Computed values

Compound	Space group	System	Theory	Remark	Hf 4f binding energy shift from the defect-free crystal in the initial-state approximation, for one atom 2.1 Å from the defect centre (lower value of 2 site types at this distance) [eV]	Initial-state chemical shift of the hafnium 4f binding energy, referenced to the perfect lattice, for the atom with the higher value of 2 distinct kinds lying 2.1 Å from the centre of the defect [eV]	Hf 4f binding energy shift from the defect-free crystal in the initial-state approximation, for one atom 2.2 Å from the defect centre (lower value of 2 site types at this distance) [eV]	Initial-state chemical shift of the hafnium 4f binding energy, referenced to the perfect lattice, for the atom with the higher value of 2 distinct kinds lying 2.2 Å from the centre of the defect [eV]
monoclinic hafnia	#14	oxygen vacancy, charge 0, on the O site with 4 Hf at 2.14 to 2.25 Å	r2SCAN meta-GGA	such values missed their lab check, which had only other elements; the frozen core may make Hf's shifts 10 to 20% too large	-0.28	-0.11	-0.30	-0.11